Q: What does rev-vdW-DF2 give for an interstitial B atom beneath the W(110) surface (1.8 boron atoms per nm², in the most stable of the sites lying 2.15 to 4.3 Å under the surface)?
A: The height of B relative to the top atomic plane of the clean surface is -3.23 Å, the minimum B–W interatomic distance is 2.00 Å and the Bader charge of the boron atom is -1.05 e.